Computed values

revTPSS predicts that a sheet of α-PtO2 in P-3m1 (1 layer) has a computed Eg^dir of 2.318 eV.